Computed values

[r2SCAN] CGe5Sn2 (Pm, monoclinic), neutral Sn self-interstitial (Sn_i), periodic cell with 32 atoms (remark: doubtful: the result may have an error that comes from the set-up or the analysis): largest atomic shift in the host crystal = 3.941 Å
[r2SCAN] AlGaGe6Ni8Y4 (I-42m, tetragonal): heat of formation = -0.7 eV/atom
[r2SCAN+SOC] La7BiSb2N2 (I4/mmm) (remark: doubtful: it includes the strain energy of another functional's geometry): heat of formation = -1.2 eV/atom
[PBEsol] AlPt2Ti (P4/mmm, tetragonal), neutral Ti-site vacancy (VTi), biaxially strained by -1% in the (001) plane, supercell of 48 atoms, pure-element chemical potentials: formation energy = 2.1 eV
[HSE06] SeTe (001) surface (P2_12_12_1, orthorhombic), 11.2 Å thin film: computed smallest direct gap = 1.124 eV [measured: bulk Se0.5Te0.5 (alloy, P3121): optical gap 0.75 eV (approximate, nominal composition, optical absorption)]
[r2SCAN+SOC] BaMg5Pt2 (Immm), (010) surface, 12.2 Å film: specific surface energy = 0.8 J/m²
[LDA] Br6Cu2Sn (R-3, rhombohedral), two-dimensional crystal, number of layers: 2: computed smallest direct gap = 0.437 eV
[HSE03] BNi2Pd (Cmcm, orthorhombic): DOS near E_F (about ±0.2 eV) = 0.415 states/eV per atom
[MACE-MPA-0 (machine-learned potential)] CdMgSTe (Pmc2_1, orthorhombic): atomic volume = 30 Å^3/atom
[MACE-MPA-0 (machine-learned potential)] CaIrMg2 (Cmcm, orthorhombic): bulk modulus K = 50 GPa
[PBEsol] Co2Ni3Pt2 (P-1, triclinic): atomic volume = 12 Å^3/atom
[r2SCAN+SOC] LaSi3Sr (Cmcm, orthorhombic): computed band-gap energy = 0.0 eV
[LDA] NbPd4 (I4/m, tetragonal): computed band-gap energy = 0.0 eV
[HSE06+D3(BJ)] PtSe8SnZr2 (P3m1, trigonal), S replacing Se (SSe) (site 3 of 8), 1 in every 32 substituted: energy of substitution = -0.5 eV
[r2SCAN] Mn5Te6 (R-3, rhombohedral) (remark: doubtful: it relaxed to a cell whose proportions differ from the given one's by over 8%): atomic volume = 26 Å^3/atom
[LDA] Ba2P (110) surface (Fd-3m, cubic), 11.6 Å thin film (remark: doubtful: it includes the strain energy of another functional's geometry): specific surface energy = 0.5 J/m²
[PBEsol] K2NiO2, (110) slab, around 11 angstroms thick, outermost nickel swapped out for iron: computed band-gap energy = 0.4 eV
[HSE06+D3] HgSe2Te (C2/m, monoclinic), two-dimensional crystal, number of layers: 2: average nearest-neighbor distance = 2.565 Å, thickness between the outermost atoms = 6.560 Å, average interlayer spacing = 3.895 Å
[PBEsol] Ag4Ge8Hf3Nb (I4mm, tetragonal): atomic volume = 17 Å^3/atom
[rVV10] NbS4Se2Sn2 (C2/m, monoclinic), two-dimensional crystal, 1L nanosheet: DOS near E_F (about ±0.2 eV) = 0.283 states/eV per atom
[rVV10] Pt3Se8Ta (P-3m1, trigonal), neutral Se-site vacancy (VSe) (site 2 of 4), periodic cell with 36 atoms: DOS near E_F (about ±0.4 eV) = 0.390 states/eV per atom
[HSE06] AuIn8 (I4/mmm), (100) surface, 19.6 Å film: computed band-gap energy = 0.0 eV
[MACE-MPA-0 (machine-learned potential)] As3La2Ni4Sb (P-4m2, tetragonal), Si replacing Sb (SiSb), 1 in every 4 substituted: energy of substitution = -0.7 eV
[HSE06] CdMgSe3Zn (11-20) surface (P3m1, trigonal), 4.2 Å thin film: specific surface energy = 0.3 J/m²
[PBEsol] tolovkite (IrSbS) (P213), (001) surface, 9.0 Å film: specific surface energy = 1.3 J/m²
[optB88-vdW] PtS6Ta2 (C2/m, monoclinic), P replacing S (PS) (site 1 of 3), 1 in every 18 substituted: DOS near E_F (about ±0.4 eV) = 0.181 states/eV per atom
[HSE06] CdHg2MgSe4 (P-1, triclinic): computed band-gap energy = 1.9 eV
[rVV10] HfPt2S10Ta2 (P-1, triclinic), Cl replacing S (ClS) (next to 1 Hf and 2 Ta), 1 in every 20 substituted: energy of substitution = -0.2 eV
[r2SCAN+D3(BJ)] LuSBr (Pmmn), neutral S vacancy, 24-atom cell, from the pure elements: formation energy = 5.3 eV
[r2SCAN] Mn3SiTi2 (10-10) surface (P6_3/mmc, hexagonal), 8.2 Å thin film (remark: doubtful): electron work function = 4.5 eV
[HSE06] S2Se2V5 (C2/m, monoclinic) (remark: doubtful: it includes the strain energy of another functional's geometry): heat of formation = -0.9 eV/atom
[WC] ZrAu2Ga (Fm-3m) (remark: doubtful): DOS near E_F (about ±0.2 eV) = 0.387 states/eV per atom